Task: estimate the r2SCAN meta-GGA result for Mg5Ag2 (C2/c).
Answer: nearest-neighbour bond length d(Mg–Ag) 2.81 Å

Task: estimate the r2SCAN meta-GGA result for Pd5Bi2Sb2 (C2/m).
Answer: number of electrons in occupied 5s states per Sb atom 1.7, mean energy of the filled antimony 5s states measured from the Fermi level -9.62 eV, number of electrons in occupied 5p states per Sb atom 3.2 and mean energy of the filled antimony 5p states measured from the Fermi level -4.05 eV

Q: What does HSE06 hybrid DFT give for C14N4Cl4F6 (P-1)?
A: The computed min. direct gap is 2.92 eV and the computed band gap with SOC is 2.74 eV.

Task: estimate the r2SCAN meta-GGA result for MgIr4Ga3 (P4/mmm) (remark: metallic, and in good metals electrons carry most of the heat).
Answer: Pugh ratio (K/G) 2.07, longitudinal speed of sound 5.00 km s⁻¹, transverse elastic wave velocity vt 2.71 km s⁻¹, Debye sound velocity vD 3.03 km s⁻¹, Debye temperature TD 375 K and κL,min 1.0 W m-1 K-1

Task: estimate the r2SCAN meta-GGA result for Na3Ce2CrS6 (C2/m).
Answer: ρλ product along the least favorable axis 942 ×10⁻¹⁶ Ω m² and degree of transport spin polarisation 100 %

Q: What does r2SCAN+U give for BaDy2MnO5 (Pnma)?
A: The average Bader volume of Ba is 23.2 Å^3, the average Bader volume of Dy is 13.1 Å^3, the average Bader volume of Mn is 10.1 Å^3 and the average Bader volume of O is 13.5 Å^3.

Task: estimate the r2SCAN+U result for CuPdO2 (Pmmm).
Answer: plasma frequency 1.42 eV, rms Fermi velocity ⟨v_F²⟩^(1/2) 2.66 ×10⁵ m/s, ρ0λ product 71.8 ×10⁻¹⁶ Ω m², ħω_p,min 1.32 eV, largest principal plasma frequency 1.56 eV and best-axis ρλ 53.9 ×10⁻¹⁶ Ω m²

Q: What does HSE06 hybrid DFT give for Ni3OF5 (P21)?
A: The computed min. direct gap is 2.92 eV.

Task: estimate the r2SCAN+rVV10 result for Sr8Au2N (C2/m).
Answer: number of electrons in occupied 5d states per Au atom 9.9, mean energy of the filled gold 5d states measured from the Fermi level -4.83 eV, number of electrons in occupied 2p states per N atom 4.9 and mean energy of the filled nitrogen 2p states measured from the Fermi level -2.19 eV

Task: estimate the r2SCAN+rVV10 result for CaAsI (P21/m).
Answer: computed energy gap 0.00 eV

Task: estimate the r2SCAN meta-GGA result for Ti4C (R-3m).
Answer: lightness (L*) 73, CIELAB a* 1, CIELAB b* 0.00 and chroma (C*ab) 1

Q: What does r2SCAN meta-GGA give for TaPdPt (Ama2)?
A: The average Ta Bader charge is 1.71 e, the average Pd Bader charge is -0.62 e and the average Pt Bader charge is -1.09 e.

Task: estimate the r2SCAN meta-GGA result for SrPdCuAl5 (Imm2).
Answer: C11 155 GPa, C12 56.7 GPa, C13 34.3 GPa, C22 166 GPa, C23 49.8 GPa and C33 153 GPa

Q: What does r2SCAN+rVV10 give for AlSbTe3 (P21/m) (remark: elastically unstable)?
A: The C44 is 4.9 GPa, the C55 is 4.8 GPa, the C66 is -0.7 GPa, the C15 is 1.6 GPa, the C25 is -1.3 GPa and the C35 is 2.2 GPa.

Q: What does r2SCAN meta-GGA give for La6Ga2C (P21/c)?
A: The nearest-neighbour bond length d(La–C) is 2.59 Å and the nearest-neighbour bond length d(La–Ga) is 3.11 Å.

Q: What does r2SCAN meta-GGA give for NbMn2Ga5 (I4/mmm)?
A: The ε″ (interband, 3 eV) is 18 and the ε″ (interband, 5 eV) is 15.

Task: estimate the r2SCAN meta-GGA result for CoGeSe (P21).
Answer: bulk modulus B0 124 GPa

Task: estimate the r2SCAN meta-GGA result for Na5AmO6 (C2/m).
Answer: effective mass of electrons along the crystallographic b axis 10 m_e, effective electron mass at 10° to the a* axis 14 m_e and effective mass of electrons at an angle of 10° to the crystallographic c axis 24 m_e

Q: What does r2SCAN+U give for KTiF4 (Pnma)?
A: The mean atomic volume is 15.5 Å³/atom.

Task: estimate the r2SCAN meta-GGA result for TmMn6Ge6 (P6/mmm) (remark: metallic, and in good metals electrons carry most of the heat).
Answer: Pugh ratio (K/G) 1.37, longitudinal speed of sound 5.70 km s⁻¹, transverse elastic wave velocity vt 3.46 km s⁻¹, Debye sound velocity vD 3.83 km s⁻¹, Debye temperature TD 468 K and κL,min 1.2 W m-1 K-1

Task: estimate the r2SCAN meta-GGA result for Sc5Au4Al (P4/mmm).
Answer: Fermi-level density of states g(EF) in the presence of SOC 0.59 per eV per atom

Task: estimate the r2SCAN meta-GGA result for LaPd3Pt2 (P6/mmm).
Answer: C11 215 GPa, C12 128 GPa, C13 114 GPa, C33 288 GPa and C44 62.6 GPa

Task: estimate the r2SCAN+SOC result for Ti2Ru3As2 (R3m).
Answer: valence-band ΔSO 0.12 eV, valence-band spin-splitting energy 0.00 meV, linear-in-k valence-band spin-splitting parameter 0.06 eV Å and CB spin splitting 0.00 meV

Q: What does r2SCAN meta-GGA give for GdFe4B (P6/mmm)?
A: The shear modulus of elasticity is 85.0 GPa, the Young's modulus of elasticity is 213 GPa, the transverse contraction ratio is 0.26, the density is 8.18 g/cc, the K is 145 GPa and the elastic anisotropy (universal index) is 0.01.

Task: estimate the r2SCAN meta-GGA result for Sr2Pd6SiP (R-3m).
Answer: mean interband ε″ (800–2500 nm) 26

Task: estimate the r2SCAN meta-GGA result for VIr2Zn (P4/mmm).
Answer: D(EF) 0.54 per eV per atom

Q: What does r2SCAN meta-GGA give for CmPN2 (C2/c)?
A: The computed min. direct gap is 1.68 eV.

Task: estimate the r2SCAN meta-GGA result for PdP2 (C2/c).
Answer: electron effective mass me* at 9° from a 0.10 m_e, me* (9° from c*) 0.29 m_e and effective mass of electrons along the crystallographic b axis 1.5 m_e

Task: estimate the r2SCAN meta-GGA result for Sr3CuSn3 (C2/m).
Answer: computed energy gap 0.00 eV

Task: estimate the r2SCAN+rVV10 result for C8H18S2Te (C2/c).
Answer: nearest-neighbour bond length d(C–H) 1.09 Å, shortest C–C bond length 1.52 Å, nearest-neighbour bond length d(C–S) 1.87 Å and nearest-neighbour bond length d(Te–S) 2.41 Å

Q: What does r2SCAN meta-GGA give for BaIrGa (P63/mmc)?
A: The absolute value of the nuclear quadrupole coupling constant of gallium is 52.0 MHz and the highest pure quadrupole resonance frequency of gallium is 26.0 MHz.

Task: estimate the r2SCAN meta-GGA result for Mg3Ni20P6 (Fm-3m).
Answer: plasma frequency 1.16 eV, rms Fermi velocity ⟨v_F²⟩^(1/2) 2.05 ×10⁵ m/s and ρ0λ product 79.8 ×10⁻¹⁶ Ω m²